DFT results

Q: What does r²SCAN give for Nb diffusion along the Σ17 (530)[001] symmetric tilt grain boundary in bcc Mo (remark: this method missed its lab check)?
A: The E$_{m}$ of the substitutional Nb–Mo vacancy pair along [001] is 2.04 eV, the E$_{m}$ of the substitutional Nb–Mo vacancy pair along [3-50] is 2.04 eV and the Nb interstitial(cy) migration barrier along [001] is 1.52 eV.